Pd3Ag intermetallic in Cmmm, Zn-for-Pd substitution (Zn(Pd)) (next to 4 Ag and 8 Pd), substituted fraction x = 1/27 by DFT-LDA (remark: doubtful: it includes the strain energy of another functional's geometry) => energy of substitution -1.37 eV
Ca2Pt3PdAl4 intermetallic in P-4m2, Ir-for-Pt substitution (Ir(Pt)) (4-fold site), substituted fraction x = 1/12 by r2SCAN-L (remark: doubtful: it includes the strain energy of another functional's geometry) => energy of substitution 0.41 eV
BaCu2O2 (barium copper oxide) in I41/amd, Au-for-Cu substitution (Au(Cu)), substituted fraction x = 1/12 by DFT (PBEsol) => energy of substitution 0.46 eV
LaAg3Al2 intermetallic in P6/mmm, Zn-for-Al substitution (Zn(Al)), substituted fraction x = 1/12 by DFT (PBEsol) => energy of substitution 0.20 eV
C14 WBe2, Ta-for-W substitution (Ta(W)), substituted fraction x = 1/12 by PET-OMat-S (machine-learned potential) => energy of substitution 0.26 eV
BaTlAs in P3m1, Pt substituting for Tl, 1 in 9 by DFT (PBEsol) (remark: doubtful) => energy of substitution 0.17 eV
AlGa3NP3 in Pmm2, Si-for-Ga substitution (Si(Ga)) (site 3 of 3), substituted fraction x = 1/12 by DFT-LDA (remark: doubtful: it includes the strain energy of another functional's geometry) => energy of substitution 0.79 eV
YHfZn2 in P4/mmm, Cd substituting for Zn, 1 in 16 by r2SCAN+rVV10 => energy of substitution 0.40 eV
Mg7Sb (magnesium antimonide) in P-6m2, Cd-for-Mg substitution (Cd(Mg)) (site 2 of 3), substituted fraction x = 1/42 by mBEEF (remark: doubtful: it includes the strain energy of another functional's geometry) => energy of substitution -0.23 eV
Ti6MnP2 (titanium manganese phosphide) in P31m, W-for-Ti substitution (W(Ti)) (12-fold site), substituted fraction x = 1/18 by DFT (r2SCAN) => energy of substitution 0.41 eV
YbCuSb (ytterbium copper antimonide) in Cmc21, Bi-for-Sb substitution (Bi(Sb)), substituted fraction x = 1/8 by SevenNet-0 (machine-learned potential) (remark: doubtful) => energy of substitution 0.56 eV
Al2MoO6 in P42/mnm, V substituting for Mo, 1 in 4 by DFT (PBEsol) => energy of substitution 0.58 eV
inverse Heusler CoFe2Ge, Mo-for-Co substitution (Mo(Co)), substituted fraction x = 1/8 by DFT (r2SCAN) => energy of substitution 0.88 eV
MgLaZn intermetallic in P31m, Li-for-Zn substitution (Li(Zn)) (next to 6 La and 3 Mg), substituted fraction x = 1/9 by optB88-vdW (remark: doubtful: it includes the strain energy of another functional's geometry) => energy of substitution 1.00 eV
GaB2P2Sb in P3m1, Si-for-P substitution (Si(P)) (next to 3 B and 1 Ga), substituted fraction x = 1/8 by hybrid DFT (HSE06) (remark: doubtful: it includes the strain energy of another functional's geometry) => energy of substitution 0.43 eV
Sr5In3 in Fmmm, Cd substituting for In (site 1 of 3), 1 in 12 by MACE-MPA-0 (machine-learned potential) => energy of substitution 0.39 eV
SrRuSi3 (strontium ruthenium silicide) in I4mm, As-for-Si substitution (As(Si)) (4-fold site), substituted fraction x = 1/27 by r2SCAN+D3(BJ)-ATM => energy of substitution -0.26 eV
Pt2TiSe3Te3 in P3m1, Cl-for-Te substitution (Cl(Te)) (site 3 of 3), substituted fraction x = 1/12 by r2SCAN+D3(BJ) => energy of substitution -0.07 eV
SrMgAu5 intermetallic in I-4m2, Pb-for-Mg substitution (Pb(Mg)), substituted fraction x = 1/4 by PET-MAD-S 1.6 (machine-learned potential) => energy of substitution 1.44 eV
ScV2B6 (scandium vanadium boride) in P6/mmm, Nb-for-vanadium substitution (Nb(V)), substituted fraction x = 1/12 by r2SCAN+rVV10 => energy of substitution -0.15 eV
La4SbAs2Te in P2/m, Br-for-Te substitution (Br(Te)), substituted fraction x = 1/4 by hybrid DFT (HSE06) => energy of substitution 0.26 eV
Rh5GaS8 (rhodium gallium sulfide) in F222, N-for-S substitution (N(S)) (next to 1 Ga and 3 Rh), substituted fraction x = 1/16 by PET-OMAD-S (machine-learned potential) (remark: doubtful) => energy of substitution 2.28 eV
AgCu4Sn intermetallic in F-43m, In-for-Sn substitution (In(Sn)), substituted fraction x = 1/4 by DFT (PBEsol) => energy of substitution 0.00 eV
MgRh6Si4 (magnesium rhodium silicide) in P-6m2, Sb-for-Si substitution (Sb(Si)) (9-fold site), substituted fraction x = 1/12 by PET-OMAD-S (machine-learned potential) => energy of substitution 1.95 eV